Q: What does r2SCAN give for the N_{i} defect in zinc blende gallium monoarsenide in F-43m, no. 216 (q = +1) (remark: such values missed their lab check; one k-point can split like atoms by about 0.3 eV)?
A: The initial-state chemical shift of the As 3d binding energy with respect to the defect-free host, averaged over 2 atoms located 1.9 Å from the center of the defect is 1.02 eV, the initial-state chemical shift of the arsenic 3d binding energy for one atom 3.4 Å from the centre of the defect, referenced to the perfect lattice is 0.30 eV, the initial-state chemical shift of the arsenic 3d binding energy for one atom 3.6 Å from the centre of the defect, referenced to the perfect lattice is 0.35 eV, the initial-state chemical shift of the arsenic 3d binding energy for one atom 3.7 Å from the centre of the defect, referenced to the perfect lattice is 0.15 eV, the initial-state chemical shift of the arsenic 3d binding energy for one atom 4.0 Å from the centre of the defect, referenced to the perfect lattice is 0.16 eV and the initial-state chemical shift of the arsenic 3d binding energy for one atom 4.2 Å from the centre of the defect, referenced to the perfect lattice is 0.22 eV.